HSE06@PBE gives W3MoO12 [Pmm2] a theoretical direct band gap of 1.977 eV.
r2SCAN+D3(BJ) gives ZrSn2S6 [C2/m] (-1.5% biaxial strain in the (001) plane) a theoretical direct band gap of 1.583 eV.
PBEsol predicts that AgLiO6Ta2 [No. 146] (on the lattice of NaLiTa2O6) has a theoretical direct band gap of 2.185 eV.
PW91 gives Sr2SnTiO6 [I4/m] a theoretical direct band gap of 3.092 eV.
r2SCAN gives In6PAs5 [P3m1] (remark: doubtful: the gap is so narrow that the bands may be crossed or inverted) a theoretical direct band gap of 0.030 eV.
HSE06@PBE predicts that rhombohedral AlBiO3 has a theoretical direct band gap of 4.093 eV.
LDA gives a two-dimensional (2D) nanosheet of InSbSeTe2 a theoretical direct band gap of 0.652 eV.
PBE gives Al4MgO8Zn [No. 216] (at 10 GPa) a theoretical direct band gap of 4.704 eV.
PBE gives GeN8Si2Sn3 [No. 6] (+1.6% biaxial strain in the (010) plane) a theoretical direct band gap of 0.884 eV.
GW (G0W0@PBE) gives galena (lead monosulfide) [No. 225] a theoretical direct band gap of 0.628 eV. Experiment gives PbS (Fm-3m) a smallest direct gap of 0.41 eV (rocksalt, 300 K, direct).
GW (G0W0@PBE) gives beta-carborundum (+3% biaxial strain in the (111) plane) a theoretical direct band gap of 5.263 eV. In experiments on unstrained SiC (cubic, F-43m), the smallest direct gap is 6.0 eV (300 K).
HSE06@PBE predicts that hafnium(IV) silicate (HfSiO4) [No. 65] (-0.75% uniaxial strain along [001]) has a theoretical direct band gap of 3.678 eV.
MS2 gives 2H-Si0.5Ge0.5 a theoretical direct band gap of 0.999 eV.
HSE06@PBE gives AlGa2P3 [No. 156] a theoretical direct band gap of 2.819 eV.
HSE06@PBE predicts that zinc-blende gallium mononitride [No. 216] (+1.2% biaxial strain in the (110) plane) has a theoretical direct band gap of 2.806 eV. In the lab, unstrained GaN (zincblende, F-43m) shows a band gap of 3.3 eV (0 K).
PBE+D3(BJ) predicts that CdSeSnTe [No. 160] (remark: doubtful: the gap is so narrow that the bands may be crossed or inverted) has a theoretical direct band gap of 0.285 eV.